Calculated properties

According to RPBE//rev-vdW-DF2, the reaction SiCl3F* → SiCl2F* + Cl* on Si-terminated tetragonal WSi2(112) (remark: not checked against measurements) has a reaction energy with each species adsorbed separately of -1.37 eV.
At the PBEsol on r²SCAN geometries level, aluminum interstitial in amorphous CaMgSi2O6 (charge state +3, averaged over cells) (remark: not checked against measurements; a learned potential made the glass; a lower path may be missing) shows a barrier for 10 Å migration out of its deepest site of 3.75 eV.
At the r²SCAN+rVV10 level, a Pca2_1 Hf0.5Zr0.5O2(111) ferroelectric capacitor with Rh(111) electrodes under short-circuit boundary conditions (4 cation planes thick, ordered alloy, fcc Rh strained to fit the film, abrupt single-domain model, polarization counted from cubic fluorite, at the interface that the polarization points away from) (remark: not checked against measurements) shows an interfacial separation (outermost film cations to first electrode plane) of 2.87 Å, a Δz_buckling (first electrode layer) of 0.13 Å, a QTAIM charge per unit area on the closer half of the electrode of 0.95 e/nm², a mean Bader charge on the outermost oxygen atoms of the film of -1.22 e and a greatest out-of-plane protrusion of the film's O atoms past its interfacial cation layer of 0.99 Å.
According to rev-vdW-DF2, tetragonal NbP (I41md) has a d_min(Nb-Nb) of 3.303 Å, a shortest niobium-phosphorus distance of 2.537 Å and a d_min(P-P) of 3.303 Å.